Task: estimate the r²SCAN result for tetragonal rubidium potassium technetium oxide Rb<sub>2</sub>KTcO<sub>4</sub> (I-4) (under an applied pressure of 5 GPa).
Answer: lowest optical phonon frequency at Γ (imaginary shown as negative) 83.12 cm^-1, average electronic part of the relative permittivity 3.283 and long-wavelength index of refraction (isotropic average) 1.812